ZrGeO₄ (zirconium orthogermanate) in Pmn2₁, #31
functional: r2SCAN meta-GGA
theoretical VBM–CBM gap: 2.66 eV